Calculations on the (001) surface of orthorhombic YZr2Ga (space group Cmcm) (8.3 Å thick film) with LDA yield an electronic density of states near the Fermi level (within about 0.2 eV) of 1.231 states/eV per atom.
Calculations on the (100) surface of tetragonal ZrNi2Al5 (space group I4/mmm) (4.0 Å thick film) with SG4 yield an electronic density of states near the Fermi level (within about 0.2 eV) of 0.841 states/eV per atom.